- La2ZrTiO4N2 (P2_1, #4): DFT-r2SCAN mean atomic volume 13 Å³/atom
- Te5S (C2, #5), temperature: 300, bands: hse06, carriers: holes, doping: 19: r2SCAN's bands fitted to HSE06's (with spin-orbit coupling) bandgap of the input band structure (HSE06 with SOC) 0.71 eV
- PtGe2 (Fm-3m): DFT-r2SCAN mass per unit volume 10.37 g/cm³, E_coh per atom 4.74 eV/atom, density of states at the Fermi level 0.367 per eV per atom
- NdPaO4 (I41/amd): r2SCANh total (electronic + ionic) dielectric constant 25
- beta′-MoO3: r2SCAN+U with the gap of HSE06, with independent particles film extinction coefficient at 248 nm 1.50, film n at 248 nm 3.03
- TaV2O6N (Pa-3): DFT-r2SCAN net spin moment 0.0 Bohr magnetons per atom
- ScSi2 (Cmcm): DFT-r2SCAN B0 94 GPa
- LiPaO3 (R3c, #161): DFT-r2SCAN net spin moment 0.0 Bohr magnetons per atom
- zincblende AlN, (110) face: r2SCAN+rVV10 E_surf 2.7 J/m²
- Lu2ZrO5 (Cmcm, #63): r2SCAN0 mean atomic volume 15 Å³/atom
- Zr2Co2SnTe (Pmc2_1, #26), (010) face: r2SCAN+rVV10 work function Φ 3.3 eV
- LiBiI4 (P2/m): r2SCAN+D4 mean atomic volume 38 Å³/atom
- In2Ga2AsP3 (C2), wavelength: 670, thickness: 2000, diameter: 20, bias: 3, gap: HSE06, bands: semilocal, shift: 0.12: a photodiode's simulation (drift-diffusion from r2SCAN and HSE06, with an input set by hand) (remark: with an input set by hand) PD bandwidth 28.99 GHz, QE at 670 nm 95 %, bandwidth-efficiency product 27.58 GHz, saturation photocurrent per unit area 4761.8 A/cm²
- HfTi3O8 (P2, #3): DFT-HSE06 total (electronic + ionic) dielectric constant 59
- Lu6RhN4 (I4/mmm, #139): DFT-r2SCAN shear modulus G 97 GPa, elastic modulus 238 GPa
- Mg2GaSbN4 (I-4, #82): DFT-r2SCAN net spin moment 0.0 Bohr magnetons per atom
- Cs2NaFeF6 (Fm-3m, #225): DFT-r2SCAN largest atom-resolved magnetic moment 4.04 μB, spontaneous magnetization 0.00 T, ferromagnetic stabilization energy relative to the lowest competing magnetic order -1 meV per magnetic atom
- LaSiP3 (Pna2_1, #33): DFT-r2SCAN net spin moment 0.0 Bohr magnetons per atom
- PtVO4 (C2/m, #12): r2SCAN+U mean atomic volume 13 Å³/atom
- SrIn2Se2S2 (F222, #22): DFT-r2SCAN ε_elec from r2SCAN 5.65
- Ba2Sr2AsPH2 (P21/m): r2SCAN+rVV10 mass per unit volume 4.30 g/cm³, energy above the convex hull of competing phases 6 meV/atom, E_coh per atom 3.55 eV/atom
- cristobalite-like GeSe2 (I-42d, #122): r2SCAN+rVV10 shear modulus G 14 GPa, elastic modulus 35 GPa; vs expt.: GeSe2 (amorphous): shear modulus 11 GPa, Young's modulus 27.5 GPa
- KLaW2O8 (I-4, #82): DFT-r2SCAN total (electronic + ionic) dielectric constant 11
- V4CAs3 (P6_3/mmc, #194), (10-10) face: DFT-PBEsol work function Φ 4.6 eV